## CrB-type GaSc
r²SCAN results
energy released on reaction with solid magnesium: 0.12 eV per Mg atom
weight gain in the first step of magnesium uptake: 10.6 %

## ZnSe$_{0.875}$S$_{0.125}$/GaSb$_{0.375}$P$_{0.625}$ heterojunction on a (110) ZnSe substrate
HSE06 + spin-orbit coupling results
band offset VBM(ZnS$_{0.125}$Se$_{0.875}$) − VBM(GaP$_{0.625}$Sb$_{0.375}$): -1.23 eV
theoretical bandgap of ZnSe0.875S0.125: 2.34 eV

## body-centered tetragonal In (101) deposited on β-Mo$_2$N (100), lattice match 4
r2SCAN+rVV10 results
work per unit area to separate the interface into two free surfaces: 2.14 J m⁻²
shortest nearest-neighbor distance across the interface: 2.54 Å
contact potential difference: -0.0359 eV

## Pm-3m HfIr3(111) on R-3 MgTiO3(01-12)
r2SCAN+rVV10 results
remark: this method failed a lab check: work of separation
work per unit area to separate the interface into two free surfaces: 2.20 J m⁻²

## cubic BN (100)/cubic BaO (100) stack
r2SCAN+rVV10 with HSE06 band edges results
band offset VBM(BN) − VBM(BaO): 1.09 eV
band offset CBM(BN) − CBM(BaO): 3.66 eV

## trigonal TiZnN$_2$ [P3m1, No. 156]
r²SCAN results
cell volume per atom: 10.6 A^3/atom

## face-centered cubic Ag (100) contact on monoclinic ZrO$_2$ (110)
r2SCAN+rVV10 with HSE06 band edges results
remark: this method failed a lab check: a barrier's change between two metals on one substrate
Φ$_{Bn}$: 1.82 eV
Φ$_{Bp}$: 3.38 eV

## P21/c MoO2(10-1) on P42/mnm Bi2MgO6(101)
r2SCAN+rVV10 results
remark: this method failed a lab check: work of separation
work per unit area to separate the interface into two free surfaces: 3.45 J m⁻²

## monolayer PtSeTe stacked on monolayer WS$_2$
r2SCAN+rVV10 results
interlayer binding energy per unit area: 15.8 meV/Å²
d$_{interlayer}$: 3.63 Å
interfacial dipole: -0.0796 eV

## hexagonal WS$_2$ (0001) deposited on cubic CdTe (111)B
r2SCAN+rVV10 results
work per unit area to separate the interface into two free surfaces: 0.348 J m⁻²
shortest nearest-neighbor distance across the interface: 2.96 Å
interfacial dipole: -0.367 eV

## Fm-3m Al(100) on Ia-3d Y3Al5O12(100)
r2SCAN+rVV10 with HSE06 band edges results
remark: this method failed a lab check: a barrier's change between two metals on one substrate
Φ$_{Bn}$: 1.50 eV
Φ$_{Bp}$: 4.74 eV

## wurtsalt ZrZnN$_2$
r²SCAN results
ΔE$_f$: -1.12 eV atom⁻¹

## P-3m1 BaMg2P2(0001) on F-43m GaP(110)
r2SCAN+rVV10 results
work per unit area to separate the interface into two free surfaces: 0.864 J m⁻²
shortest nearest-neighbor distance across the interface: 2.44 Å
interfacial dipole: -1.64 eV

## half-Heusler LiAlSi (110) deposited on tetragonal CuGaS$_2$ (110)
r2SCAN+rVV10 results
work per unit area to separate the interface into two free surfaces: 1.08 J m⁻²
shortest nearest-neighbor distance across the interface: 2.26 Å
interfacial dipole: -0.969 eV

## AgTaO3/La0.5Y0.5ScO3 on PbTiO3(001)
a dielectric-dependent hybrid + spin-orbit coupling results
remark: this method failed a lab check: barrier for electrons
band offset CBM(La$_{0.5}$Y$_{0.5}$ScO$_3$) − CBM(AgTaO$_3$): 2.41 eV

## ZrSi2 on Ga2AsSb(001)
r²SCAN results
interfacial energy σ: 0.00214 J m⁻²